When B14 Be1 Ca1 (Imma) is calculated with DFT (r2SCAN), the absolute value of the nuclear quadrupole coupling constant of beryllium is 0.863 MHz and the max. NQR freq. (Be) is 0.480 MHz.

We ran r²SCAN+rVV10 on Ba1 Ge1 Se4 Sr1 (P21/m) and found that its absolute value of the nuclear quadrupole coupling constant of strontium is 24.5 MHz, its max. NQR freq. (Sr) is 3.81 MHz, its electric field gradient Vzz at Ge is 1.69 ×10²¹ V/m², its asymmetry parameter η of the Ge EFG tensor is 0.19, its absolute value of the nuclear quadrupole coupling constant of germanium is 8.03 MHz and its max. NQR freq. (Ge) is 1.33 MHz.

We ran r²SCAN+rVV10 on CsBaP3 (C2/m) and found that its absolute value of the nuclear quadrupole coupling constant of barium is 42.4 MHz and its max. NQR freq. (Ba) is 21.3 MHz.

When Ba1 Sc2 Te4 (Cmcm) is calculated with r²SCAN+rVV10, the absolute value of the nuclear quadrupole coupling constant of scandium is 13.4 MHz and the max. NQR freq. (Sc) is 2.85 MHz.